DFT results

Au7Sb3 (Immm) was studied in DFT (r2SCAN), where its volume equals 21.8 Å³/atom.

Within r2SCAN+rVV10, K2Nd2PaSe6 (C2/m, No. 12) is found to have a volume of 32.8 Å³/atom.

Within DFT (r2SCAN), Ca2CuIrO6 (P-1, No. 2) is found to have a volume of 11.6 Å³/atom.

Mg5In2Sn (I4/mmm, No. 139) was studied in DFT (r2SCAN), where its volume equals 22.5 Å³/atom.